Relaxed structures from a DFT study of a free-standing (011) film of 8 cation layers cut from monoclinic (P21/c) Hf0.5Zr0.5O2; Hf and Zr in alternate planes, with 1 NH3 taken up on each face per 38 Å² cell

They can include metastable forms, forms that only their symmetry keeps from distorting, and reference structures, such as a clean host or a free molecule. Many lattices were held, and may come from another functional. Learned potentials proposed many of the starting structures, and made any amorphous part.

A film (6 H, 8 Hf, 2 N, 32 O and 8 Zr atoms), relaxed in r2SCAN+rVV10:
56
Lattice="5.1073 0 0 0.8419 7.3607 0 0 0 32.4" pbc="T T F"
H 2.315 4.548 7.008
O 2.603 4.473 7.915
H 4.11 6.644 8.596
H 4.046 0.718 8.751
N 3.35 0.113 9.176
O 0.747 2.824 9.769
Zr 2.194 4.388 9.824
O 1.611 6.494 9.927
Hf 1.741 1.044 10.209
O 3.1 2.562 10.51
O 3.977 4.959 10.669
Zr 5.147 6.523 11.276
Hf 4.712 3.143 11.582
O 0.169 1.101 11.654
O 1.14 4.633 11.742
O 2.586 0.232 11.883
O 3.493 3.684 13.157
O 5.753 6.527 13.369
Zr 1.359 0.674 13.497
O 0.734 2.736 13.52
Hf 1.786 4.657 13.772
O 2.985 6.215 14.31
O 3.091 1.228 14.459
Zr 4.256 2.813 14.988
O 5.328 4.759 15.261
Hf 4.683 6.787 15.312
O 0.298 0.907 15.429
O 2.54 3.789 15.564
O 3.474 7.307 16.869
O 4.899 2.832 17.059
Zr 1.358 4.322 17.151
O 5.817 6.373 17.195
Hf 0.937 0.937 17.474
O 2.13 2.493 17.991
O 3.073 4.864 18.145
Zr 4.247 6.452 18.686
O 4.463 1.038 18.936
Hf 3.837 3.071 18.973
O 5.394 4.567 19.117
O 1.686 0.06 19.274
O 2.597 3.503 20.568
O 4.897 6.464 20.733
O 5.021 2.669 20.815
Zr 0.484 0.609 20.88
Hf 0.886 4.58 21.185
O 2.08 6.12 21.762
O 2.091 1.166 21.974
Zr 3.455 2.708 22.272
O 4.422 4.646 22.531
Hf 3.834 6.706 22.611
O 4.439 0.906 22.698
N 1.787 3.666 23.242
H 1.116 3.044 23.683
H 1.86 4.497 23.823
O 3.398 6.63 24.51
H 3.748 6.539 25.392

A film (6 H, 8 Hf, 2 N, 32 O and 8 Zr atoms), relaxed in r2SCAN+rVV10:
56
Lattice="5.1073 0 0 0.8419 7.3607 0 0 0 32.4" pbc="T T F"
H 2.321 4.554 6.999
O 2.594 4.479 7.91
H 4.092 6.641 8.591
H 4.032 0.713 8.74
N 3.335 0.112 9.168
O 0.735 2.827 9.763
Zr 2.181 4.391 9.818
O 1.598 6.496 9.921
Hf 1.729 1.046 10.202
O 3.088 2.565 10.501
O 3.963 4.961 10.667
Zr 5.134 6.524 11.271
O 0.158 1.103 11.647
Hf 4.7 3.145 11.577
O 1.128 4.634 11.737
O 2.576 0.237 11.876
O 3.48 3.682 13.152
O 5.743 6.529 13.363
Zr 1.348 0.675 13.489
O 0.723 2.737 13.515
Hf 1.776 4.658 13.767
O 2.976 6.216 14.301
O 3.078 1.229 14.458
Zr 4.246 2.813 14.983
O 5.318 4.76 15.255
Hf 4.672 6.786 15.307
O 0.287 0.906 15.424
O 2.532 3.793 15.559
O 3.462 7.301 16.864
O 4.889 2.832 17.054
Zr 1.348 4.32 17.146
O 5.806 6.371 17.191
Hf 0.927 0.935 17.468
O 2.121 2.49 17.983
O 3.061 4.862 18.146
Zr 4.237 6.45 18.681
O 4.453 1.036 18.93
Hf 3.827 3.068 18.969
O 5.384 4.564 19.114
O 1.678 0.06 19.27
O 2.585 3.497 20.564
O 4.887 6.463 20.729
O 5.01 2.665 20.811
Zr 0.475 0.605 20.875
Hf 0.876 4.578 21.182
O 2.072 6.117 21.756
O 2.08 1.163 21.972
Zr 3.446 2.705 22.268
O 4.412 4.644 22.528
Hf 3.825 6.704 22.61
O 4.428 0.903 22.696
N 1.778 3.664 23.24
H 1.106 3.043 23.68
H 1.852 4.495 23.821
O 3.383 6.629 24.507
H 3.711 6.594 25.401

A film (6 H, 8 Hf, 2 N, 32 O and 8 Zr atoms), relaxed in r2SCAN+rVV10:
56
Lattice="5.1073 0 0 0.8419 7.3607 0 0 0 32" pbc="T T F"
H 2.362 5.48 7.022
H 3.426 4.236 7.135
N 2.806 4.838 7.667
H 3.94 6.612 8.562
O 3.293 0.039 9.103
O 0.754 2.876 9.543
Zr 2.198 4.419 9.62
O 1.565 6.524 9.706
Hf 1.727 1.066 9.975
O 3.123 2.6 10.202
O 3.925 4.994 10.564
Zr 5.127 6.559 11.061
O 0.185 1.134 11.414
Hf 4.697 3.171 11.361
O 1.116 4.662 11.533
O 2.604 0.343 11.664
O 3.447 3.637 12.935
O 5.746 6.568 13.147
Zr 1.35 0.704 13.274
O 0.712 2.757 13.311
Hf 1.777 4.681 13.551
O 3.004 6.232 14.025
O 3.048 1.249 14.302
Zr 4.239 2.826 14.771
O 5.322 4.777 15.032
Hf 4.667 6.798 15.097
O 0.279 0.91 15.212
O 2.557 3.863 15.352
O 3.43 7.25 16.646
O 4.889 2.845 16.841
Zr 1.345 4.325 16.932
O 5.793 6.373 16.993
Hf 0.925 0.942 17.256
O 2.145 2.49 17.709
O 3.02 4.866 18.007
Zr 4.226 6.445 18.474
O 4.459 1.034 18.713
Hf 3.816 3.056 18.762
O 5.372 4.535 18.905
O 1.711 0.136 19.062
O 2.547 3.392 20.356
O 4.897 6.446 20.506
O 4.973 2.649 20.627
Zr 0.473 0.591 20.669
Hf 0.879 4.555 20.963
O 2.118 6.095 21.397
O 2.03 1.138 21.862
Zr 3.436 2.694 22.076
O 4.443 4.63 22.324
Hf 3.799 6.681 22.38
O 4.398 0.856 22.489
O 1.826 3.756 22.882
H 2.018 4.546 23.426
N 3.123 6.294 24.302
H 2.49 6.908 24.803
H 3.567 5.686 24.978

A film (6 H, 8 Hf, 2 N, 32 O and 8 Zr atoms), relaxed in r2SCAN+rVV10:
56
Lattice="5.1073 0 0 0.8419 7.3607 0 0 0 32.2" pbc="T T F"
H 2.339 4.57 7.001
O 2.612 4.492 7.911
H 4.11 6.654 8.595
H 4.052 0.725 8.744
N 3.354 0.125 9.172
O 0.755 2.842 9.767
Zr 2.201 4.405 9.82
O 1.618 6.512 9.926
Hf 1.75 1.062 10.207
O 3.111 2.581 10.498
O 3.98 4.977 10.675
Zr 5.154 6.539 11.274
Hf 4.718 3.159 11.581
O 0.178 1.119 11.652
O 1.147 4.647 11.74
O 2.599 0.26 11.882
O 3.494 3.686 13.155
O 5.762 6.543 13.367
Zr 1.366 0.689 13.495
O 0.741 2.752 13.525
Hf 1.795 4.674 13.77
O 3.003 6.23 14.287
O 3.087 1.245 14.481
Zr 4.262 2.826 14.988
O 5.339 4.773 15.26
Hf 4.688 6.797 15.313
O 0.302 0.912 15.428
O 2.564 3.832 15.566
O 3.465 7.279 16.866
O 4.907 2.843 17.058
Zr 1.365 4.326 17.151
O 5.819 6.377 17.208
Hf 0.946 0.945 17.473
O 2.156 2.497 17.947
O 3.053 4.87 18.203
Zr 4.249 6.452 18.69
O 4.48 1.041 18.935
Hf 3.838 3.062 18.98
O 5.396 4.542 19.121
O 1.726 0.127 19.277
O 2.575 3.413 20.575
O 4.917 6.451 20.723
O 4.997 2.658 20.845
Zr 0.493 0.598 20.884
Hf 0.9 4.564 21.182
O 2.135 6.105 21.626
O 2.057 1.148 22.068
Zr 3.46 2.704 22.294
O 4.465 4.639 22.545
Hf 3.822 6.69 22.598
O 4.422 0.865 22.705
O 1.848 3.759 23.104
H 2.037 4.549 23.648
N 3.157 6.313 24.525
H 2.525 6.928 25.027
H 3.602 5.704 25.199
